Simulation summary

According to PBE+D3(BJ), ZrCl4 (space group P2/c) (+2.4% uniaxial strain along [100]) has a static εr of 6.
According to PBE, FeNi (space group Cm) (+1% equibiaxial strain in (001)) has a longest Fe–X distance (X = first-shell neighbor) of 2.593 angstrom and a relative change in the (001) interplanar spacing of -1.102 %.
According to r2SCAN, zinc-blende vanadium nitride (remark: not the ground state) has an average DOS within approximately ±0.2 eV of the Fermi level of 1.111 states/eV per atom, a Fermi-surface average of vF of 2.106 10⁵ m/s, a spin polarisation near the Fermi level of 70.33 % and a highest spin magnetic moment among all atomic sites of 1.269 μ_B.
At the MACE-MPA-0 (machine-learned potential) level, ZnBeS2 (space group R3m) (+1% equibiaxial strain in (0001)) shows an elastic strain energy of 1.745 meV atom⁻¹ and a direction-averaged in-plane stress σip (positive for tension) of 1.597 GPa.
According to PBE, PtRuWTi (space group P4mm) has an E_f of -0.3 eV/atom.
According to PBE+D3(BJ), WNbO4 (space group P-6m2) has an E_f of -2.1 eV/atom.
At the PBE level, cubic PbZrO3 (space group Pm-3m) (remark: doubtful) shows a reciprocal of the direction-averaged inverse hole effective mass of 1.643 m_e.
At the PBE level, ordered ZnS0.5Se0.5 (space group P3m1) (+0.5% equibiaxial strain in (0001)) shows a static εr of 10.